Crystal & Space group & System & Theory & Work function [eV] \\
\hline
Cu1 La1 O3 (11-20) surface & R-3c & 2 O termination above O & r2SCAN meta-GGA & 5.82 \\
Ru3 W1 (010) surface & Pmmn & WRu termination above 2 Ru & r2SCAN meta-GGA & 4.29 \\